First-principles data

crystal & space group & method & r2SCAN band gap without spin-orbit coupling [eV] & experiment \\
\hline
ordered Ta₀.₅Nb₀.₅O₂ & I4₁md & r2SCAN & 0.37 & - \\
CH₃NH₃AsO₂·H₂O & P2₁ & r2SCAN & 4.28 & - \\
C3H5N3O8 & Cmc21 & r2SCAN & 4.06 & - \\
C₁₈H₈B₂N₄S₄ & P1̄ & r2SCAN & 1.07 & - \\
UH8C14O6 & C2/m & r2SCAN & 1.65 & - \\
C₂₈H₄₀B₂N₈Ni & P1̄ & r2SCAN & 2.30 & - \\
Al1 Na1 O4 Si1 & Pca2₁ & r2SCAN & 5.40 & - \\
Ag6 Mg1 S4 & P4₂/nmc & r2SCAN & 0.97 & - \\
Ag1 O8 Pa1 V2 & P3̄m1 & r2SCAN & 2.70 & - \\
CsSnPS4 & Pnma & r2SCAN & 2.13 & - \\
Rh2 S3 & R3̄ & r2SCAN & 0.23 & Rh2 S3 (orthorhombic, Pbcn): band gap 0.8 eV (thermal gap) \\
BiVO4 & C2 & r2SCAN & 3.26 & - \\
cubic NaTaO₃ & - & r2SCAN & 2.81 & NaTaO3 (perovskite): band gap 4.0 eV (undoped photocatalyst) \\
Ca2 Cl2 O3 Si1 & I4/m & r2SCAN & 5.94 & - \\
TlCuZrSeS2 & Cmcm & r2SCAN & 0.66 & - \\
Cl8 Mg1 Rb3 Tl3 & R3̄m & r2SCAN & 4.28 & - \\
Ba1 F3 H1 Mg1 & Cmcm & r2SCAN & 5.34 & - \\
Ge1 S1 Se1 & Pmm2 & r2SCAN & 0.29 & - \\
C₇H₅N₃O₂ & P1̄ & r2SCAN & 2.76 & - \\
KLiPO₃F·H₂O & P2₁/c & r2SCAN & 5.83 & - \\
Cd1 Ga4 O8 Sr1 & Imm2 & r2SCAN & 2.89 & - \\
Rb1 S1 Tl1 & P3m1 & r2SCAN & 1.89 & - \\
BaCuBr3 & P21/c & r2SCAN & 2.91 & - \\
CsNaOsO4 & I-4 & r2SCAN & 1.43 & - \\
Ag1 Bi1 Br6 Fr2 & Fm3̄m & r2SCAN & 1.63 & - \\
B1 K2 N2 Rb1 & I4/mmm & r2SCAN & 1.91 & - \\
K2MgH2F2 & I4/mmm & r2SCAN & 4.01 & - \\
Ge2 Sn1 Te3 & P3̄m1 & r2SCAN & 0.05 & - \\
Al1 Bi1 Hf2 Pd2 & I4̄2d & r2SCAN & 0.47 & - \\